First-principles data

When Cu replacing C in ZrC (space group Fm-3m) (rich limits from the elemental reference phases or the onset of spontaneous vacancy formation, neglecting secondary compound phases) is calculated with r2SCAN (remark: not checked against measurements), the dissolution energy of Cu from bulk Cu (Zr-rich) is 1.94 eV and the dissolution energy of Cu from bulk Cu (C-rich) is 3.08 eV.
When an extra Cd atom in organosilicate glass (SiCOH) with CH2 as a quarter of its bridges (in charge state +2, E_F = (E_VBM + E_CBM)/2, averaged over the most favourable site per cell) is calculated with r2SCAN+rVV10 on r2SCAN geometries (remark: not checked against measurements; the glass is a bond-switching model), the dissolution energy relative to bulk Cd is 3.91 eV and the insertion energy relative to an isolated Cd atom is 2.58 eV.
We ran r2SCAN+rVV10 on one triplet O2 molecule in glassy SiO2 (lowest-energy interstitial site of one cell, centre 3.18 Å from the nearest pristine host atom, shortest nonbonded contact O···O 3.11 Å) (remark: not checked against measurements; a learned potential made the glass; the search can miss sites where the gas takes an electron or reacts) and found that its solution energy E_sol (gas-phase reference, negative = bound) is -0.33 eV and its E_sol(with ZPE) − E_sol(without ZPE) is 0.02 eV.
When Ru_i in amorphous ZrO2 (in charge state +1, E_F = (E_VBM + E_CBM)/2, averaged over the most favourable site per cell) is calculated with PBEsol on r2SCAN geometries (remark: not checked against measurements; a learned potential made the glass), the dissolution energy relative to bulk Ru is 2.45 eV and the insertion energy relative to an isolated Ru atom is -5.32 eV.
We ran optB86b-vdW on r2SCAN geometries on a Sn interstitial defect in CoSi2 (space group Fm-3m) (remark: not checked against measurements; it pushes an atom of Si off its site) and found that its dissolution energy of Sn, referenced to bulk Sn is 3.14 eV.
We ran PBEsol on r2SCAN geometries on an extra copper atom in a borosilicate glass with four B to 15 Si atoms (in charge state +1, E_F = (E_VBM + E_CBM)/2, averaged over the most favourable site per cell) (remark: not checked against measurements; the glass is a bond-switching model) and found that its dissolution energy relative to bulk Cu is 2.27 eV and its insertion energy relative to an isolated Cu atom is -1.81 eV.
When Ba_i in amorphous InGaZnO4 (in charge state +2, E_F = (E_VBM + E_CBM)/2, averaged over the most favourable site per cell) is calculated with r2SCAN+rVV10 on r2SCAN geometries (remark: not checked against measurements; a learned potential made the glass), the dissolution energy relative to bulk Ba is -6.04 eV and the insertion energy relative to an isolated Ba atom is -8.24 eV.
We ran rev-vdW-DF2 on r2SCAN+rVV10 geometries on one CO molecule in H-containing amorphous SiBCN (8 at.% H, simulated as Si28B24N54C8H10) (at the minimum-energy site of one simulation cell, centre 2.71 Å from the closest atom of the guest-free glass, closest contact C···H = 2.39 Å) (remark: not checked against measurements; the glass is a bond-switching model; for the intact gas, which may also react with the glass) and found that its solution energy E_sol (gas-phase reference, negative = bound) is -0.26 eV.